{"formula": "thorium diselenide", "sg": "Pnma", "xc": "rev-vdW-DF2", "formation energy per atom [eV per atom]": -1.79}